Computed values

Task: estimate the r2SCAN result for Si$_{3}$W$_{5}$ (I4/mcm, No. 140) (r2SCAN structure).
Answer: product ρλ of resistivity and mean free path (constant mean free path, along a) 15.0 ×10⁻¹⁶ Ω m², product ρλ of resistivity and mean free path (constant mean free path, along c) 17.5 ×10⁻¹⁶ Ω m² and product ρλ of resistivity and mean free path (constant mean free path, from the conductivity's mean over directions) 15.7 ×10⁻¹⁶ Ω m²

Task: estimate the PBEsol result for GaLaNi (P2$_{1}$/c, No. 14) (r2SCAN structure, axes a < b < c).
Answer: product ρλ of resistivity and mean free path (constant mean free path, from the conductivity's mean over directions) 26.4 ×10⁻¹⁶ Ω m²

Q: What does r2SCAN give for cubic Pt$_{3}$Zr (r2SCAN structure)?
A: The product ρλ of resistivity and mean free path (constant mean free path) is 62.2 ×10⁻¹⁶ Ω m².

Task: estimate the r2SCAN result for CoGa$_{8}$Lu$_{2}$ (P4/mmm, No. 123) (r2SCAN structure).
Answer: product ρλ of resistivity and mean free path (constant mean free path, along a) 11.1 ×10⁻¹⁶ Ω m², product ρλ of resistivity and mean free path (constant mean free path, along c) 28.2 ×10⁻¹⁶ Ω m² and product ρλ of resistivity and mean free path (constant mean free path, from the conductivity's mean over directions) 13.9 ×10⁻¹⁶ Ω m²

Q: What does PBEsol give for Sc3TlC (Pm-3m) (r2SCAN structure) (remark: its Fermi surface is small, so slight doping could change this greatly)?
A: The product ρλ of resistivity and mean free path (constant mean free path) is 368 ×10⁻¹⁶ Ω m².

Task: estimate the r2SCAN result for Mg5In2 (Ibam) (r2SCAN structure, axes c < a < b).
Answer: product ρλ of resistivity and mean free path (constant mean free path, along a) 16.1 ×10⁻¹⁶ Ω m², product ρλ of resistivity and mean free path (constant mean free path, along b) 14.4 ×10⁻¹⁶ Ω m², product ρλ of resistivity and mean free path (constant mean free path, along c) 17.0 ×10⁻¹⁶ Ω m² and product ρλ of resistivity and mean free path (constant mean free path, from the conductivity's mean over directions) 15.8 ×10⁻¹⁶ Ω m²

Task: estimate the LAK result for KRh2As2 (I4/mmm) (r2SCAN structure).
Answer: product ρλ of resistivity and mean free path (constant mean free path, along a) 17.6 ×10⁻¹⁶ Ω m², product ρλ of resistivity and mean free path (constant mean free path, along c) 150 ×10⁻¹⁶ Ω m² and product ρλ of resistivity and mean free path (constant mean free path, from the conductivity's mean over directions) 25.0 ×10⁻¹⁶ Ω m²

Task: estimate the r2SCAN + SOC result for PdTa (P4/nmm, No. 129) (r2SCAN structure).
Answer: product ρλ of resistivity and mean free path (constant mean free path, along a) 9.86 ×10⁻¹⁶ Ω m², product ρλ of resistivity and mean free path (constant mean free path, along c) 21.5 ×10⁻¹⁶ Ω m² and product ρλ of resistivity and mean free path (constant mean free path, from the conductivity's mean over directions) 12.0 ×10⁻¹⁶ Ω m²

Task: estimate the r2SCAN result for ThCr2Si2-type Co$_{2}$Si$_{2}$Sr (r2SCAN structure).
Answer: product ρλ of resistivity and mean free path (constant mean free path, along a) 21.2 ×10⁻¹⁶ Ω m², product ρλ of resistivity and mean free path (constant mean free path, along c) 17.4 ×10⁻¹⁶ Ω m² and product ρλ of resistivity and mean free path (constant mean free path, from the conductivity's mean over directions) 19.8 ×10⁻¹⁶ Ω m²

Q: What does r2SCAN + SOC give for CdNa$_{2}$Pb (F$\bar{4}$3m, No. 216) (r2SCAN structure)?
A: The product ρλ of resistivity and mean free path (constant mean free path) is 71.0 ×10⁻¹⁶ Ω m².

Task: estimate the r2SCAN result for InLu$_{2}$Pd$_{2}$ (P4/mbm, No. 127) (r2SCAN structure).
Answer: product ρλ of resistivity and mean free path (constant mean free path, along a) 23.2 ×10⁻¹⁶ Ω m², product ρλ of resistivity and mean free path (constant mean free path, along c) 14.9 ×10⁻¹⁶ Ω m² and product ρλ of resistivity and mean free path (constant mean free path, from the conductivity's mean over directions) 19.5 ×10⁻¹⁶ Ω m²

Task: estimate the LAK result for CaPd$_{5}$ (P6/mmm, No. 191) (r2SCAN structure).
Answer: product ρλ of resistivity and mean free path (constant mean free path, along a) 12.7 ×10⁻¹⁶ Ω m², product ρλ of resistivity and mean free path (constant mean free path, along c) 6.87 ×10⁻¹⁶ Ω m² and product ρλ of resistivity and mean free path (constant mean free path, from the conductivity's mean over directions) 9.90 ×10⁻¹⁶ Ω m²

Q: What does r2SCAN give for Bi$_{2}$Pb$_{2}$Te$_{5}$ (P$\bar{3}$m1, No. 164) (r2SCAN structure) (remark: without dispersion, so weakly bound layers or chains may lie too far apart; its Fermi surface is small, so slight doping could change this greatly; it has a gap, or nearly one, in some functional, so may be no metal)?
A: The product ρλ of resistivity and mean free path (constant mean free path, along a) is 256 ×10⁻¹⁶ Ω m², the product ρλ of resistivity and mean free path (constant mean free path, along c) is 861 ×10⁻¹⁶ Ω m² and the product ρλ of resistivity and mean free path (constant mean free path, from the conductivity's mean over directions) is 334 ×10⁻¹⁶ Ω m².

Task: estimate the HSE06 result for Cu$_{2}$Ge$_{2}$Y (I4/mmm, No. 139) (r2SCAN structure).
Answer: product ρλ of resistivity and mean free path (constant mean free path, along a) 18.7 ×10⁻¹⁶ Ω m², product ρλ of resistivity and mean free path (constant mean free path, along c) 18.2 ×10⁻¹⁶ Ω m² and product ρλ of resistivity and mean free path (constant mean free path, from the conductivity's mean over directions) 18.5 ×10⁻¹⁶ Ω m²

Q: What does LAK give for B$_{4}$V$_{3}$ (Immm, No. 71) (r2SCAN structure, axes a < b < c)?
A: The product ρλ of resistivity and mean free path (constant mean free path, along a) is 8.08 ×10⁻¹⁶ Ω m², the product ρλ of resistivity and mean free path (constant mean free path, along b) is 10.0 ×10⁻¹⁶ Ω m², the product ρλ of resistivity and mean free path (constant mean free path, along c) is 10.5 ×10⁻¹⁶ Ω m² and the product ρλ of resistivity and mean free path (constant mean free path, from the conductivity's mean over directions) is 9.43 ×10⁻¹⁶ Ω m².

Task: estimate the LAK result for pyrite CuTe$_{2}$ (r2SCAN structure).
Answer: product ρλ of resistivity and mean free path (constant mean free path) 20.0 ×10⁻¹⁶ Ω m²